According to r2SCAN, triclinic Cu4Mo5O17 in No. 2 has a G of 33 GPa and a Young's modulus of 88 GPa.

At the HSEsol level, WAlAs in Fdd2 shows a theoretical band gap Eg of 0.0 eV.

According to r2SCANh, rhombohedral LaAgO2 in No. 166 has a V/N of 16 Å3/atom.

At the r2SCAN+U level, monoclinic tin tungstate in No. 13 shows a net magnetization of 0.0 Bohr magnetons per atom.

According to r2SCAN+rVV10, for the best-conducting or the mean polarisation, SbAs2Se6 in C2/c (remark: above a zero of ε1 at 0.71 eV that is too damped to count) has an energy ħω_pl of the lowest plasma resonance (highest-conductivity or mean polarisation) of 18.97 eV.

At the strained cells' levels (r2SCAN, without spin-orbit coupling) level, tetragonal KTlIn2Te4 in No. 97 (temperature: 600, bands: hse06, carriers: electrons, doping: 19) shows a conduction-band deformation potential of 1.4 eV.

At the r2SCAN+rVV10 level, the (031) orthorhombic Bi2Sb surface in No. 51 shows an E_vac − EF of 4.2 eV.

According to r2SCAN, rhombohedral Mg3Al3B10O in No. 160 has a net magnetization of 0.0 Bohr magnetons per atom.